Simulation summary

## HfPt₇ (Fm3̄m)
r²SCAN results
K_0: 256 GPa

## CsRbGdLuO₄ (P2/m)
r2SCAN+rVV10 results
K_0: 91 GPa

## CuMnS2 (Cm)
r²SCAN results
K_0: 81 GPa

## ordered Rb₀.₅Li₀.₅O (C2/m)
r²SCAN results
K_0: 44 GPa